[r2SCAN] DyCuIn (P-62m): colour CIELAB (L*) = 77, colour CIELAB (a*) = -1, colour CIELAB (b*) = 3, colour CIELAB (C*) = 4
[r2SCAN] AuSn3As2 (Immm): colour CIELAB (L*) = 91, colour CIELAB (a*) = 1, colour CIELAB (b*) = 1, colour CIELAB (C*) = 1
[r2SCAN] hexagonal Mg2PdSn (P63/mmc, hexagonal): colour CIELAB (L*) = 81, colour CIELAB (a*) = 2, colour CIELAB (b*) = 2, colour CIELAB (C*) = 3
[r²SCAN+rVV10] monoclinic PdTeSe4 (C2/m, monoclinic): colour CIELAB (L*) = 80, colour CIELAB (a*) = -2, colour CIELAB (b*) = -3, colour CIELAB (C*) = 4
[r2SCAN] tetragonal Ag9Zn2Sn (P4/mmm, tetragonal): colour CIELAB (L*) = 94, colour CIELAB (a*) = -3, colour CIELAB (b*) = 12, colour CIELAB (C*) = 12
[r2SCAN] rhombohedral Sr3Pd8In (R3m, rhombohedral): colour CIELAB (L*) = 80, colour CIELAB (a*) = 2, colour CIELAB (b*) = 4, colour CIELAB (C*) = 5
[r2SCAN] tetragonal Co4Ni4Ir (I4/mmm, tetragonal): colour CIELAB (L*) = 85, colour CIELAB (a*) = 1, colour CIELAB (b*) = 1, colour CIELAB (C*) = 1
[r2SCAN] orthorhombic CaNi2Al4 (Pnma, orthorhombic): colour CIELAB (L*) = 76, colour CIELAB (a*) = 9, colour CIELAB (b*) = 4, colour CIELAB (C*) = 9
[r2SCAN] tetragonal La2Pd4SnSb3 (P-4m2, tetragonal): colour CIELAB (L*) = 75, colour CIELAB (a*) = 0.00, colour CIELAB (b*) = 6, colour CIELAB (C*) = 6
[r²SCAN+rVV10] tetragonal Ra3Nb2S7 (I4/mmm, tetragonal): colour CIELAB (L*) = 59, colour CIELAB (a*) = -3, colour CIELAB (b*) = -11, colour CIELAB (C*) = 11
[r2SCAN] tetragonal BaPt4Zn9 (I4/mcm, tetragonal): colour CIELAB (L*) = 84, colour CIELAB (a*) = 2, colour CIELAB (b*) = 9, colour CIELAB (C*) = 9
[r2SCAN] Y6PdSe3S2 (C2/m): colour CIELAB (L*) = 69, colour CIELAB (a*) = 7, colour CIELAB (b*) = 26, colour CIELAB (C*) = 27
[r2SCAN] tetragonal HfIn (P4/mmm, tetragonal): colour CIELAB (L*) = 75, colour CIELAB (a*) = 0.00, colour CIELAB (b*) = 3, colour CIELAB (C*) = 3
[r2SCAN] tetragonal NiCuZn2 (P4/mmm, tetragonal): colour CIELAB (L*) = 80, colour CIELAB (a*) = 6, colour CIELAB (b*) = 16, colour CIELAB (C*) = 17
[r2SCAN] Ca2Mg3Pt2Sn (Cm): colour CIELAB (L*) = 77, colour CIELAB (a*) = 5, colour CIELAB (b*) = 3, colour CIELAB (C*) = 6
[r2SCAN] Rh5InGa4 (P4/mmm): colour CIELAB (L*) = 74, colour CIELAB (a*) = -1, colour CIELAB (b*) = 1, colour CIELAB (C*) = 2
[r2SCAN] rhombohedral La2Au17 (R-3m, rhombohedral): colour CIELAB (L*) = 79, colour CIELAB (a*) = 6, colour CIELAB (b*) = 8, colour CIELAB (C*) = 10
[r2SCAN] orthorhombic ScAgGa6 (Cmmm, orthorhombic): colour CIELAB (L*) = 90, colour CIELAB (a*) = 0.00, colour CIELAB (b*) = 2, colour CIELAB (C*) = 2
[r2SCAN] monoclinic Sc6As3TeS2 (C2/m, monoclinic): colour CIELAB (L*) = 61, colour CIELAB (a*) = 0.00, colour CIELAB (b*) = -5, colour CIELAB (C*) = 5
[r2SCAN] tetragonal Sc3FePd2 (P4/mmm, tetragonal): colour CIELAB (L*) = 75, colour CIELAB (a*) = 4, colour CIELAB (b*) = 9, colour CIELAB (C*) = 10
[r2SCAN] hexagonal Y3IrCu2Al3 (P-62m, hexagonal): colour CIELAB (L*) = 75, colour CIELAB (a*) = -5, colour CIELAB (b*) = 5, colour CIELAB (C*) = 7
[r²SCAN+rVV10] monoclinic La3PSe2 (C2/m, monoclinic): colour CIELAB (L*) = 44, colour CIELAB (a*) = -6, colour CIELAB (b*) = -19, colour CIELAB (C*) = 20
[r2SCAN] rhombohedral Sr3Pt7Ag2 (R-3m, rhombohedral): colour CIELAB (L*) = 82, colour CIELAB (a*) = 1, colour CIELAB (b*) = 6, colour CIELAB (C*) = 6
[r2SCAN] tetragonal V5Rh4Ir (P4/mmm, tetragonal): colour CIELAB (L*) = 85, colour CIELAB (a*) = -1, colour CIELAB (b*) = 0.00, colour CIELAB (C*) = 1
[r2SCAN] tetragonal Ba4RhO6 (I4/mmm, tetragonal): colour CIELAB (L*) = 42, colour CIELAB (a*) = 4, colour CIELAB (b*) = -5, colour CIELAB (C*) = 7
[r2SCAN] hexagonal Ni5Al (P-62m, hexagonal): colour CIELAB (L*) = 84, colour CIELAB (a*) = 0.00, colour CIELAB (b*) = 7, colour CIELAB (C*) = 7
[r2SCAN] orthorhombic Mg6In5Sn (Immm, orthorhombic): colour CIELAB (L*) = 92, colour CIELAB (a*) = -2, colour CIELAB (b*) = 0.00, colour CIELAB (C*) = 2
[r2SCAN] BaIn4Ga2 (Cmmm): colour CIELAB (L*) = 88, colour CIELAB (a*) = 0.00, colour CIELAB (b*) = 0.00, colour CIELAB (C*) = 0.00
[r2SCAN] Sc2TiPt2In3 (Amm2): colour CIELAB (L*) = 81, colour CIELAB (a*) = 1, colour CIELAB (b*) = 4, colour CIELAB (C*) = 4
[r2SCAN] V3Mn4Fe (P4/mmm): colour CIELAB (L*) = 74, colour CIELAB (a*) = 0.00, colour CIELAB (b*) = -3, colour CIELAB (C*) = 3
[r2SCAN] orthorhombic Ti4Ru3Al (Pmmm, orthorhombic): colour CIELAB (L*) = 80, colour CIELAB (a*) = 1, colour CIELAB (b*) = 0.00, colour CIELAB (C*) = 1
[r2SCAN] orthorhombic Hf3Ni2Ge3 (Cmcm, orthorhombic): colour CIELAB (L*) = 74, colour CIELAB (a*) = 0.00, colour CIELAB (b*) = 4, colour CIELAB (C*) = 4